First-principles data

[r2SCAN] BaCuTe2 (P4/nmm), +0.5% equibiaxial strain in (001): εzz (z normal to the (001) plane) = -0.317 %
[PBEsol] GdCdAsO (P4/nmm), -0.8% equibiaxial strain in (001): εzz (z normal to the (001) plane) = 0.762 %
[r2SCAN] LaRhPdSbAs (P4/nmm), -1.5% equibiaxial strain in (001): εzz (z normal to the (001) plane) = 1.544 %
[PBEsol] Ti2Cu3 (I4/mmm), -1% equibiaxial strain in (001): εzz (z normal to the (001) plane) = 1.463 %
[r2SCAN] YbMn2Ge2 (I4/mmm), -0.8% equibiaxial strain in (001) (remark: not the ground state): εzz (z normal to the (001) plane) = 0.508 %
[PBEsol] Sc3CoAg2 (P4/mmm), +0.75% equibiaxial strain in (001): εzz (z normal to the (001) plane) = -0.879 %
[r2SCAN] Sr3Sc2O7 (I4/mmm), +1.5% equibiaxial strain in (001): εzz (z normal to the (001) plane) = -0.833 %
[r2SCAN] HfAu5Zn4 (P4/mmm), -2% equibiaxial strain in (001): εzz (z normal to the (001) plane) = 3.210 %
[r2SCAN] NbW6Al (P4/mmm), +2.4% equibiaxial strain in (001): εzz (z normal to the (001) plane) = -2.486 %
[PBEsol] EuCo4P3 (P4/mmm), +2% biaxial strain in the (001) plane: εzz (z normal to the (001) plane) = -3.375 %
[HSE06] Ag3PS4 (I-42m), -1% equibiaxial strain in (001): εzz (z normal to the (001) plane) = 1.396 %
[PBEsol] Co4Ni3Ga (I4/mmm), -1% equibiaxial strain in (001): εzz (z normal to the (001) plane) = 1.196 %
[r2SCAN] LaAu2Li2 (I4/mmm), +1.6% equibiaxial strain in (001): εzz (z normal to the (001) plane) = -1.510 %
[PBEsol] Fe2PtNi3 (P4/mmm), -0.8% equibiaxial strain in (001): εzz (z normal to the (001) plane) = 0.946 %
[r2SCAN] Sr2Zn4GeSi3 (P-4m2), -1% biaxial strain in the (001) plane: εzz (z normal to the (001) plane) = 0.476 %
[r2SCAN] Mo2Al3 (I4/mmm), -2.4% equibiaxial strain in (001): εzz (z normal to the (001) plane) = 2.262 %
[r2SCAN] Nb3MoRu2 (P4/mmm), -1% equibiaxial strain in (001): εzz (z normal to the (001) plane) = 0.851 %
[PBEsol] PuSe2 (P4/nmm), +0.5% equibiaxial strain in (001): εzz (z normal to the (001) plane) = -0.330 %
[r2SCAN] Sb2InSn (P4/mmm), -2% equibiaxial strain in (001): εzz (z normal to the (001) plane) = 0.564 %
[r2SCAN] Sn2CrTe2F2 (P-4m2), +1.5% biaxial strain in the (001) plane (remark: not the ground state): εzz (z normal to the (001) plane) = -1.689 %
[r2SCAN] Zr4MoN4 (I4/m), +0.75% equibiaxial strain in (001): εzz (z normal to the (001) plane) = -0.275 %
[rVV10] NbCoSe2 (P-4m2), +3.6% equibiaxial strain in (001): εzz (z normal to the (001) plane) = -3.307 %
[r2SCAN] TiNbN2 (P4/mmm), +0.8% biaxial strain in the (001) plane: εzz (z normal to the (001) plane) = -0.356 %
[r2SCAN] Cs2HI (P4/mbm), +1% equibiaxial strain in (001): εzz (z normal to the (001) plane) = -0.320 %